crystal  symmetry  system  method  remark  E_surf [J m-2]
(11-20)-oriented ordered AlP0.5As0.5 surface  R-3m, no. 166  film 16.4 angstroms in thickness  LDA  doubtful: it includes the strain energy of another functional's geometry  1.0